Formula; Case; Method; Remark; ⁷⁵As isotropic hyperfine coupling constant a_iso [MHz]; ⁷⁵As anisotropic HFCC (A∥ − A_iso)/2 [MHz]
zincblende gallium arsenide; (V_Ga–As_Ga) defect complex, charge -2, spin 1/2, about Cs symmetry, nucleus: As with 2 Ga at 2.47 Å and 1 As at 2.50 Å, 4.36 Å from the atom with the most spin; r²SCAN on HSE06 geometries; "the isotropic part lacks core polarization; in a test radical the isotropic part was over 25% off the all-electron value"; -43.4; 43.2